Calculations on cubic VInSr₂O₆ (space group Fm-3m) ([110], [001] shear strain component = +0.75%) with r2SCAN meta-GGA (remark: doubtful) yield a conduction-band effective mass of 2.30 m_e. With GGA-PBEsol, we obtain for YGaAlN3 (space group Cm) a conduction-band effective mass of 0.67 m_e. With GGA-PBE, we obtain for ZnSnO3 (space group R3c) (-1.2% biaxial strain in the (0001) plane) a conduction-band effective mass of 0.18 m_e. Measurements on GaInP2 (partially ordered, R3m) find an electron mass of 0.08 m_e (film, from linear shift of interface free-electron to acceptor line in GaAs/GaInP2 heterostructure, magneto-photoluminescence). Calculations on CuPt-type GaInP₂ ((0001) in-plane biaxial strain of +3%) with PBE+D3(BJ) yield a conduction-band effective mass of 0.08 m_e. Calculations on Cd5PbS5Se (space group P3m1) (at 0.5 GPa) with r²SCAN+rVV10 yield a conduction-band effective mass of 0.25 m_e. Experiment gives SiO2 (amorphous) an electron mass of 0.5 m_e (film, tunnelling effective mass, thermally grown thin oxide, Fowler-Nordheim tunnelling). With GLLB-SC, we obtain for SiO2 (space group P6422) (+3% uniaxial strain along [1-100]) a conduction-band effective mass of 0.57 m_e. With WC, we obtain for rhombohedral AlInO₃ (space group R3c) a conduction-band effective mass of 0.27 m_e. With GGA-PBEsol, we obtain for tetragonal HfSe₂ (space group I-42d) (remark: doubtful) a conduction-band effective mass of 1.10 m_e. Calculations on monoclinic Ga₂InN₃ (space group Cm) (uniaxial [010] strain of -3%) with PBE+D3 yield a conduction-band effective mass of 0.10 m_e. With GGA-PBE, we obtain for monoclinic InScSi₂O₇ (space group C2) a conduction-band effective mass of 0.54 m_e. With r2SCAN meta-GGA, we obtain for monoclinic BiSbS₃ (space group C2) ((100) in-plane biaxial strain of +2.4%) a conduction-band effective mass of 0.49 m_e. Calculations on ScTaCl8 (space group P2) with PBE+D3(BJ) yield a conduction-band effective mass of 2.76 m_e. With DFT-LDA, we obtain for monoclinic In₂Mg₃GeO₈ (space group Cm) (cell parameters taken from Cd₃In₂GeO₈) a conduction-band effective mass of 0.21 m_e. Calculations on tetragonal AlGa₂N₃ (space group I-4m2) with GGA-PBEsol yield a conduction-band effective mass of 0.21 m_e. With GGA-PBEsol, we obtain for Pb4GeSeTe4 (space group R3m) (remark: doubtful) a conduction-band effective mass of 0.12 m_e. With GGA-PBEsol, we obtain for monoclinic Sn₃SiO₈ (space group C2/m) ((001) in-plane biaxial strain of -0.5%) a conduction-band effective mass of 0.23 m_e. Calculations on monoclinic Ba₂Sb₂O₅ (space group P2₁/c) (under biaxial strain of +2% in the (001) plane, other dimensions fixed) with PBEsol+D3(BJ) yield a conduction-band effective mass of 0.52 m_e. With GGA-PBE, we obtain for tetragonal WTeO₆ (space group P4mm) a conduction-band effective mass of 0.31 m_e. Calculations on MgZn3O4 (space group P3m1) with GGA-PBE yield a conduction-band effective mass of 0.20 m_e. With rev-vdW-DF2, we obtain for trigonal GeBi₂Sb₂Te₇ (space group P-3m1) (uniaxial [11-20] strain of -1.5%) (remark: doubtful: the gap is so narrow that the bands may be inverted) a conduction-band effective mass of 0.09 m_e. Calculations on rhombohedral Ga₃Al₄As₇ (space group R3m) ([1-100], [0001] shear strain component = +2.25%) with DFT-LDA yield a conduction-band effective mass of 0.05 m_e. Calculations on tetragonal BiOBr (space group P4/nmm) (cell parameters taken from BiOCl) with DFT-LDA yield a conduction-band effective mass of 0.56 m_e. Calculations on MgZn6O7 (space group R3m) (+3% biaxial strain in the (0001) plane) with GGA-PBEsol yield a conduction-band effective mass of 0.14 m_e. With GGA-PBE, we obtain for cubic NaKGeF₆ (space group F-43m) a conduction-band effective mass of 0.69 m_e.